Simulation summary

Ba$_2$Bi$_2$O$_2$S$_3$ (No. 12), -2.25% biaxial strain in the (100) plane
functional: DFT-r2SCAN
volume: 24.3 Å³/atom

CdHg$_2$ZnTe$_4$ (No. 38)
functional: DFT-HSE06
calculated band gap: 0.72 eV